DFT results

crystal & space group & case & experiment & theory & remark & result \\
\hline
KRhF6 (11-20) & R-3, no. 148 & 3.7 Å film & - & HSE12s & - & ionization energy 10.24 eV \\
MgHf2Ni2 & P4/mbm, no. 127 & - & - & DFT (PBEsol) & - & formation energy -0.38 eV per atom \\
Ti2Pt2InBi & Fdd2, no. 43 & Ag_Pt defect, 1 in 8 & - & r2SCAN meta-GGA & - & lattice constant a 8.887 Å; lattice constant b 8.878 Å; lattice constant c 12.62 Å; mean distance from the doped site to its 8 nearest neighbours 2.770 Å; change in volume per atom 1.174 % \\
LaSe2 (lanthanum diselenide) & C2/m, no. 12 & F_i^0 defect, 24-atom cell, Se-rich & - & r2SCAN+SOC & doubtful: it includes the strain energy of another functional's geometry & formation energy -2.29 eV \\
Ga3Al2P3Sb2 (100) & Imm2, no. 44 & 6.1 Å film & - & HSE06 hybrid DFT & - & electron affinity 4.72 eV \\
In5Ga3Se5S3 & P3m1 & - & - & DFT (PBEsol) & doubtful: it includes the strain energy of another functional's geometry & formation energy -0.50 eV per atom \\
beta-magnesium molybdate & - & In_Mo defect (site 1 of 2), 1 in 4 & - & DFT (PBEsol) & doubtful & largest spin moment on one atom 0.753 μB \\
YTaIr2Sb2 & Pmn21 & - & - & DFT (PBEsol) & without LO-TO splitting & highest zone-center phonon 229 cm⁻¹ \\
Ti5W3C4 & R3m & V substituting for W (site 3 of 3), 1 in 12 & - & DFT (PBEsol) & - & substitution energy -0.42 eV \\
Mn2FeB2 & P4/mbm, no. 127 & - & - & MACE-MPA-0 (machine-learned potential) & - & volume 8.3 Å³ per atom \\
BaGeO3 & P212121 & - & - & HSE06 hybrid DFT & - & volume 17.2 Å³ per atom \\
CaPd2GeSi & I4mm, no. 107 & Ga_Si defect, 1 in 5 & - & SG4 & - & substitution energy 0.34 eV \\
ScNi2Ga & Fm-3m & (110) surface, 6.3 Å film & - & PET-OMat-S (machine-learned potential) & - & surface energy 1.31 J/m² \\
YSc3In2N6 & P-3m1 & neutral Sc-on-In antisite, 36-atom cell, from the pure elements & - & HSE06 hybrid DFT & doubtful: it includes the strain energy of another functional's geometry & formation energy -4.60 eV \\
SC16 gallium arsenide & Pa-3, no. 205 & Cl_As defect, 1 in 16 & undoped GaAs (cubic, F-43m): band gap 1.4 eV (298 K) & HSE06 hybrid DFT & - & calculated widest gap near the Fermi level 0.503 eV; calculated gap between filled and empty levels 0.503 eV \\
ZrPd14Bi & P4/mmm, no. 123 & V_Pd^0 defect (site 2 of 5), 32-atom cell, from the pure elements & - & r2SCAN meta-GGA & - & formation energy 1.06 eV \\
NbIr7 & Fm-3m, no. 225 & C_i^0 defect, 32-atom cell & - & r2SCAN+SOC & - & density of states within about 0.4 eV of the Fermi level 0.693 states/eV per atom \\
Mo5B3 & Fmmm, no. 69 & C_B defect (10-fold site), 1 in 12 & - & r2SCAN meta-GGA & - & lattice constant a 8.291 Å; lattice constant b 8.295 Å; lattice constant c 10.88 Å; mean distance from the doped site to its 10 nearest neighbours 2.504 Å; change in volume per atom -0.447 % \\
Hf2NbAl (010) & Cmcm, no. 63 & 9.9 Å film & - & TM & doubtful: it includes the strain energy of another functional's geometry & surface energy 2.43 J/m² \\
Cd3Se2Te & P31m, no. 157 & Sb_Cd defect (next to 4 Se), 1 in 18 & - & HSE06 hybrid DFT & doubtful: it includes the strain energy of another functional's geometry & substitution energy 2.62 eV \\
Pd2ZnIn & Fm-3m & (110) surface, 8.9 Å film & - & DFT-LDA & - & work function 4.97 eV \\
WPt5 & R32, no. 155 & W_Pt^0 defect (next to 9 Pt and 3 W), 24-atom cell, Pt-rich & - & r2SCAN meta-GGA & - & formation energy 1.37 eV \\
Sn2Pt2S5Se3 & P3m1 & neutral S vacancy (site 1 of 5), 36-atom cell & - & r2SCANh & - & calculated widest gap near the Fermi level 1.213 eV; calculated gap between filled and empty levels 1.213 eV \\
K4PbF6 & R-3c & neutral Cu interstitial, 44-atom cell & - & DFT (PBEsol) & - & net spin moment of the cell 1 μB; largest spin moment on one atom 0.253 μB \\